1. calcium ferrite-type CaAl₂O₄ (Pnma): r2SCAN degree of elongation of the equilibrium particle shape 1.046, flatness of the equilibrium crystal habit 1.19, weighted surface energy γ̄ (Wulff shape) 1.59 J m-2, E_form (5 nm NP) -3.176 eV atom⁻¹, particle sphericity from the Wulff construction 0.94
2. PdAsS (P2₁3): r2SCAN+rVV10 degree of elongation of the equilibrium particle shape 1, flatness of the equilibrium crystal habit 1, weighted surface energy γ̄ (Wulff shape) 0.708 J m-2, E_form (5 nm NP) -0.311 eV atom⁻¹
3. Mn2Co2GeSi (Pmc21): r2SCAN degree of elongation of the equilibrium particle shape 1.139, flatness of the equilibrium crystal habit 1.05, fractional area of the dominant set of symmetry-equivalent faces on the Wulff polyhedron 29 %, weighted surface energy γ̄ (Wulff shape) 1.81 J m-2, E_form (5 nm NP) -0.164 eV atom⁻¹, particle sphericity from the Wulff construction 0.95
4. ThGeSe (I4/mmm): r2SCAN degree of elongation of the equilibrium particle shape 1, flatness of the equilibrium crystal habit 2.205, fractional area of the dominant set of symmetry-equivalent faces on the Wulff polyhedron 51 %, weighted surface energy γ̄ (Wulff shape) 0.71 J m-2, E_form (5 nm NP) -1.294 eV atom⁻¹, particle sphericity from the Wulff construction 0.82
5. Y₃S₄ (P6₃/m): r2SCAN degree of elongation of the equilibrium particle shape 1.03, flatness of the equilibrium crystal habit 1, fractional area of the dominant set of symmetry-equivalent faces on the Wulff polyhedron 35 %, weighted surface energy γ̄ (Wulff shape) 0.65 J m-2, E_form (5 nm NP) -2.137 eV atom⁻¹, particle sphericity from the Wulff construction 0.95
6. BaN2 (C2/c): r2SCAN+rVV10 degree of elongation of the equilibrium particle shape 1, flatness of the equilibrium crystal habit 1.13, fractional area of the dominant set of symmetry-equivalent faces on the Wulff polyhedron 63 %, weighted surface energy γ̄ (Wulff shape) 0.56 J m-2, E_form (5 nm NP) -0.665 eV atom⁻¹
7. La₄Co₂Sn₅ (C2/m): r2SCAN degree of elongation of the equilibrium particle shape 1.02, flatness of the equilibrium crystal habit 1.24, fractional area of the dominant set of symmetry-equivalent faces on the Wulff polyhedron 19 %, weighted surface energy γ̄ (Wulff shape) 0.905 J m-2, E_form (5 nm NP) -0.469 eV atom⁻¹, particle sphericity from the Wulff construction 0.94
8. FeCo₄Ga (C2/m): r2SCAN degree of elongation of the equilibrium particle shape 1.02, flatness of the equilibrium crystal habit 1.01, weighted surface energy γ̄ (Wulff shape) 2.179 J m-2, E_form (5 nm NP) 0.086 eV atom⁻¹, particle sphericity from the Wulff construction 0.94